DFT results

Q: What does MACE-MPA-0 (machine-learned potential) give for Hf4Ta3MoGe4 (hafnium tantalum molybdenum germanide) (space group Pm)?
A: The Voigt–Reuss–Hill shear modulus is 91.62 GPa, the Young's modulus E in the Hill approximation is 235.2 GPa, the highest Γ-point phonon frequency of the simulation cell is 244.2 cm-1, the ΔH_mix relative to HfMoGe (Pnma) and HfTaGe (Pnma) is -4.836 meV atom⁻¹, the Poisson's ratio from the Hill-averaged bulk and shear moduli is 0.283 and the longitudinal sound velocity vl (polycrystalline) is 4.869 km s⁻¹.